{"compound": "Ca2Pd3Sb", "space_group": "P63/mmc", "system": "In substituting for Sb, 1 in 6", "method": "HSE06", "density of states within about 0.4 eV of the Fermi level [states/eV per atom]": 0.385}
{"compound": "TaRhNiZn", "space_group": "I-4m2, no. 119", "system": "Nb substitutional on Ta (NbTa), substituted fraction x = 1/8", "method": "SOGGA", "remark": "doubtful: the average over energy may be far from the value at the Fermi level itself, and can even change the other way", "density of states within about 0.4 eV of the Fermi level [states/eV per atom]": 0.596}
{"compound": "Y4SiSbTe2", "space_group": "P2/m, no. 10", "system": "neutral native Si interstitial (Si(i)), 32 atoms/cell", "method": "HISS", "density of states within about 0.4 eV of the Fermi level [states/eV per atom]": 0.262}
{"compound": "Mg5Pt2", "space_group": "P-1", "system": "neutral Mg vacancy (next to 4 Mg and 4 Pt), 28-atom cell", "method": "PBEsol", "density of states within about 0.4 eV of the Fermi level [states/eV per atom]": 0.365}
{"compound": "K2NbRuO6", "space_group": "Fm-3m, no. 225", "system": "neutral H interstitial defect (H(i)), 40 atoms/cell", "method": "PBEsol", "density of states within about 0.4 eV of the Fermi level [states/eV per atom]": 0.463}
{"compound": "PtPdCuSn", "space_group": "I-4m2, no. 119", "system": "Mn substitutional on Pt (MnPt), substituted fraction x = 1/8", "method": "r²SCAN", "density of states within about 0.4 eV of the Fermi level [states/eV per atom]": 0.376, "spin polarisation near the Fermi level [%]": -2.13, "net spin moment of the cell [μB]": 3.104, "largest spin moment on one atom [μB]": 3.911}
{"compound": "MoCo3Si5", "space_group": "I-4m2, no. 119", "method": "LDA", "density of states within about 0.4 eV of the Fermi level [states/eV per atom]": 0.304}
{"compound": "Y2IrNiAl", "space_group": "Imm2, no. 44", "system": "Pd substitutional on Ir (PdIr), 25% Pd doping", "method": "OFR2", "density of states within about 0.4 eV of the Fermi level [states/eV per atom]": 0.750}